{"formula": "bare Si(100), with buckled dimers (p(2×2)) versus amorphous Si3N4 with 4.3 NH2 and 4.3 NH per nm²", "case": "initial uptake of PH3 with no inhibitor, precursor at 10 Pa", "xc": "transition-state theory on optB88-vdW//r2SCAN+rVV10 (no better than guessing on published processes)", "remark": "r2SCAN+rVV10 missed its lab check on sticking probabilities; first steps on ideal surfaces, not a film's selectivity; one patch of a glass that a learned potential made; the limits are for a further step that takes 1 s or no time; the slab has a lower form; this approach missed its lab check on selectivity; uptake on Si3N4 may be too low; uptake on bare Si may be too low", "lower bound for the base-10 logarithm of the ratio of uptake rates on clean, unterminated Si versus Si3N4 at 400 °C": 8.0, "lower bound for the base-10 logarithm of the ratio of uptake rates on clean, unterminated Si versus Si3N4 at 500 °C": 5.4, "lower bound for the base-10 logarithm of the ratio of uptake rates on clean, unterminated Si versus Si3N4 at 600 °C": 3.5, "upper bound on log₁₀[r_uptake(bare Si)/r_uptake(Si3N4)] at T = 400 °C": 16.6, "upper bound on log₁₀[r_uptake(bare Si)/r_uptake(Si3N4)] at T = 500 °C": 16.4, "upper bound on log₁₀[r_uptake(bare Si)/r_uptake(Si3N4)] at T = 600 °C": 15.2}
{"formula": "α-cristobalite SiO2(101) with a single-silanol density of 4.9 nm⁻²", "case": "band of the bend of OH bonded to Hf and Si (mixed with the bend of OH bonded to Si; motion of the slab's own bonds; the higher in wavenumber of 2 such; 2 modes per cell) at the reacting site before the step Hf-O-H* + ZrCl4 → Hf-O-ZrCl3* + HCl (earlier: HfCl4 binds at O-H and loses Cl as HCl, then H2O replaces the grafted group's Cl with OH, releasing HCl (three times)), 1.6 nm² cell", "xc": "r2SCAN+rVV10", "remark": "such values missed their lab check in r2SCAN+rVV10", "harmonic freq. (intensity-weighted avg.) [1/cm]": 1005}
{"formula": "intermediate in the aqueous cleavage of the Si-H bond of Si(GeH3)2(SiH3)-H (a cluster model of SiGe) by HF2⁻", "case": "3 further explicit waters, etchant at 1 mol/L, associative path; at this point: adduct", "xc": "B3LYP-D4/C-PCM", "r(Si–H_leaving) [Å]": 1.489, "silicon–fluorine distance in the new bond [Å]": 1.862, "∠(new bond, bond to LG) [deg]": 88}
{"formula": "amorphous SiO2 (OH/Si = 1/6, modeled as Si36O75H6)", "case": "reaction Si-OH + H2 → Si-H + H2O of one molecule with one Si-OH bond, at one 1.62 Å bond picked for a low transition state, with the attacked Si bonded to 4 O, and the leaving O to 1 H and 1 Si at an angle of 114° to the bond, at the transition state", "xc": "r2SCAN+rVV10", "remark": "the glass is a bond-switching model; the highest of 2 saddles", "Bader charge on the attacked Si atom [e]": 3.20, "q_Bader(leaving O) [e]": -1.40, "Bader charge on the attacking H atom of the molecule [e]": -0.57, "q_Bader(transferred H) [e]": 0.52}
{"formula": "perovskite compound SrTiO3", "case": "(001) film at 0% biaxial strain, space group Cc, pseudocubic axes a ≤ b, single domain at 0 K and fixed strain", "xc": "PBEsol", "remark": "the same calculation in r2SCAN+rVV10 missed its lab check; functionals disagree on how polar it is; seems to include a switch that may be irreversible; the cell is polar, so this may be a frozen ferroelectric's response; its symmetry isn't settled; omits the quantum motion that keeps real SrTiO3 non-polar", "large-signal εr (E ⊥ film plane, ±1 MV/cm)": 258, "out-of-plane ΔP at 1 MV/cm (stiffer polarity) [μC/cm2]": 10.64, "energy stored per unit volume at a through-thickness field of 1 MV/cm of the stiffer polarity [J/cm³]": 4.29}
{"formula": "porous low-k organosilicate glass (SiCOH) with two methyl groups per three Si atoms (simulated as Si27C18O45H54)", "case": "reaction Si-CH3 + HCl → Si-Cl + CH4 of one molecule with one Si-CH3 bond, at one 1.83 Å bond picked as typical, with the attacked Si bonded to 3 O and 1 C, and the leaving C to 3 H and 1 Si at angles of 110°, 111° and 111° to the bond", "xc": "r2SCAN+rVV10", "remark": "this method missed its lab check on reaction energies; the glass is a bond-switching model", "reaction free energy (25 °C, 1 bar of each gas, by-product in the gas phase) [eV]": -0.83, "reaction free energy (400 °C, 1 bar of each gas, by-product in the gas phase) [eV]": -0.78, "reaction free energy (900 °C, 1 bar of each gas, by-product in the gas phase) [eV]": -0.68}
{"formula": "gas-phase oxidative addition Ir(C2H4)(acac) + NH3 → IrH(C2H4)(acac)(NH2)", "case": "acac: acetylacetonate", "xc": "PW6B95-D3(BJ)//ωB97X-D3(BJ)", "remark": "the same calculation in ωB97M-V missed its lab check on transition metals' reaction enthalpies", "enthalpy change from reactants to products at 298 K [kJ mol⁻¹]": -109.4}
{"formula": "Bi-doped antipolar orthorhombic Pbca Hf0.5Zr0.5O2 with 18.8% Bi on the cation sites and 4.69% charge-compensating O vacancies on the O sites", "case": "stress-free, one quasi-random Hf13Zr13Bi6O61 cell", "xc": "r2SCAN+rVV10", "cell volume per cation [Å^3]": 34.73}
{"formula": "a-SiOC (9 at.% C, H-free, Si42C10O64 supercell)", "case": "one Kr atom, at one cell's bottleneck, in a ring of 10 Si, 1 C and 9 O atoms, centred 2.31 Å from the nearest atom of the undisturbed glass, closest contact Kr to O 2.62 Å", "xc": "r2SCAN+rVV10", "remark": "not checked against measurements; the glass is a bond-switching model", "energy barrier for permeation from the gas phase to the highest saddle point on the most favourable path through the glass [eV]": 1.36, "diffusion barrier (highest point on the lowest-barrier path through the glass, relative to the lowest-energy site) [eV]": 1.70, "zero-point energy (ZPE) correction to the energy barrier for permeation [eV]": 0.02}
{"formula": "germanium", "case": "Si_i center, neutral, 1e20 defects/cm³", "xc": "PBEsol (partly with r2SCAN force constants) + T-matrix and Boltzmann transport", "remark": "the same calculation in r2SCAN missed its lab check; from a small supercell, whose images affect the defect strongly; the host's gap nearly or wholly closes in this functional", "mode-averaged phonon-defect scattering rate at 0.5 THz with only the interatomic force constants (IFCs) perturbed [ns⁻¹]": 0.11, "mode-averaged phonon-defect scattering rate at 1 THz with only the interatomic force constants (IFCs) perturbed [ns⁻¹]": 2.4, "mode-averaged phonon-defect scattering rate at 1.5 THz with only the interatomic force constants (IFCs) perturbed [ns⁻¹]": 63, "mode-averaged phonon-defect scattering rate at 2 THz with only the interatomic force constants (IFCs) perturbed [ns⁻¹]": 95, "mode-averaged phonon-defect scattering rate at 3 THz with only the interatomic force constants (IFCs) perturbed [ns⁻¹]": 87, "mode-averaged phonon-defect scattering rate at 4 THz with only the interatomic force constants (IFCs) perturbed [ns⁻¹]": 60}
{"formula": "amorphous Ga-Zn-O with Ga:Zn = 5:1", "case": "Ga atom (bonded to 4 O; 2.97 Å from the defect) at interstitial H (charge -1; as a hydroxyl; nearest metals Ga at 2.3 Å, Zn at 2.8 Å, Ga at 3.0 Å, Ga at 3.1 Å and Ga at 3.1 Å)", "xc": "r²SCAN", "remark": "not checked against measurements; a learned potential made the glass; metals trap two of the electrons, and in HSE06 such forms are almost never as stable as charge +1; without the cell's charged background, about 0.2 eV higher per unit of positive charge; with the core hole its sign may differ", "initial-state chemical shift of the Ga 1s binding energy from its mean in the defect-free film [eV]": -0.08, "Ga 1s BE shift (initial state only, same atom, defective minus pristine) [eV]": 0.00}
{"formula": "tetragonal ZrO2 in P42/nmc with Ce on 6.25% of cation sites, dopants filling adjacent cation planes in sequence, normal to b of the polar phase", "case": "stress-free, Zr30Ce2O64 cell", "xc": "r2SCAN+rVV10", "remark": "not checked against measurements", "one third of the trace of the optical dielectric tensor": 5.23}